r²SCAN molecular dynamics gives the recoil ejection of ZnCl from the surface of amorphous InGaZnO4 slab, bare before O was replaced by 2 Cl at 0.9 per nm² (collective outward surface-normal recoil of 12.04 eV on ZnCl with its co-shared ligands, 2 Zn-O, 1 Zn-Cl and 1 Cl-Zn substrate bonds, Zn 1.37 Å below the highest atom, 1.16 nm² cell, 0 K, one trajectory) (remark: a learned potential made the glass) an instantaneous restoring force experienced by the ZnCl moiety at time 92.63 fs of 2.33 eV/Å, an instantaneous restoring force experienced by the ZnCl moiety at time 113.88 fs of 1.93 eV/Å, an instantaneous restoring force experienced by the ZnCl moiety at time 138.23 fs of 1.06 eV/Å and an instantaneous restoring force experienced by the ZnCl moiety at time 167.68 fs of 0.25 eV/Å.